Simulation summary

Within revTPSS, 2H-SiC (space group P63mc) (initial structure: wurtzite) (remark: doubtful: it includes the strain energy of another functional's geometry) is found to have an energy relative to the R3m structure of 3.43 meV/atom.